Simulation summary

a single Ru atom adsorbed on W(211) was studied in transition-state theory on RPBE with PBEsol's prefactor (remark: the same calculation in r2SCAN+rVV10 missed its lab check on barriers), where its hopping rate per path in the second easiest direction at 25 °C equals 4.3e-16 s⁻¹, its hopping rate per path in the second easiest direction at 100 °C equals 1.5e-10 s⁻¹, its hopping rate per path in the second easiest direction at 250 °C equals 0.00031 s⁻¹ and its hopping rate per path in the second easiest direction at 400 °C equals 0.99 s⁻¹.